Simulation summary

ordered CsK0.5Rb0.5PtC2 in Cm was studied in PET-OMat-S (machine-learned potential), where its volume equals 28.1 Å³ per atom.
NbV in Fd-3m was studied in PBEsol, where its volume equals 15.3 Å³ per atom.
Within r2SCAN, Al5As6Ga in Pmm2 is found to have a volume of 22.8 Å³ per atom.
CaMg3Zn in I4mm was studied in SevenNet-0 (machine-learned potential), where its volume equals 25.6 Å³ per atom.
Within PET-OMat-S (machine-learned potential), ordered KNaSe0.5Te0.5 in P4mm is found to have a volume of 32.8 Å³ per atom.
Au2SnY in I4/mmm was studied in r2SCAN+SOC, where its volume equals 21.3 Å³ per atom.
HfMg6O8 in Fm-3m was studied in PBEsol, where its volume equals 10.5 Å³ per atom.
Within r2SCAN, InIr2Ta in Fm-3m is found to have a volume of 16.6 Å³ per atom.